Computed values

SrGa₂Si₂(112̄0) surface (space group P3̄m1), 6.3-Å-thick slab; r²SCAN; mean nearest-neighbour distance: 2.593 angstrom; distance between the top and bottom atomic planes of the slab: 4.513 angstrom; shortest interatomic distance: 2.420 angstrom
VRu3Ge2 (space group P4/mmm); PBEsol; electronic DOS in a window of about ±0.2 eV centered on the Fermi energy: 0.537 states/eV per atom; spin polarisation of the electronic states near the Fermi level: 23.80 %; G_Hill: 105.3 GPa; Young's modulus E in the Hill approximation: 276.2 GPa; C11: 378.1 GPa; C12: 173.7 GPa
MgCdCu3Si (space group P63mc); LAK (remark: doubtful); electronic DOS in a window of about ±0.4 eV centered on the Fermi energy: 0.212 states/eV per atom
Cd4ZnSe4Te (space group Cm); HLE17; theoretical width of the largest electronic gap close to EF: 1.231 eV; theoretical E_gap (HOMO-LUMO): 1.231 eV
Cd₄Zn₃Se₂Te₅ (space group R3m), neutral vacancy on the Cd sublattice (next to 4 Te), 42-atom simulation cell; r²SCAN; average outward relaxation of the first-neighbor shell around the defect: -0.307 angstrom; largest atomic shift in the host crystal: 0.320 angstrom
V₂Pt₃Se₅Te₅ (space group Cm), 2D sheet, 2 layers thick; r2SCAN+D3(BJ); mean nearest-neighbour distance: 2.524 angstrom; geometric thickness (center to center of the outermost atoms): 9.424 angstrom; average spacing between adjacent layers: 5.938 angstrom
VSnO₄(110) surface (space group I4₁md), 9.2-Å-thick slab; GAM; electronic DOS in a window of about ±0.2 eV centered on the Fermi energy: 0.304 states/eV per atom; spin polarisation of the electronic states near the Fermi level: 92.38 %; largest atomic spin magnetic moment: 1.459 μB
Y4GaScN6 (space group C2/m); PET-MAD-S 1.6 (machine-learned potential); bulk modulus K: 160 GPa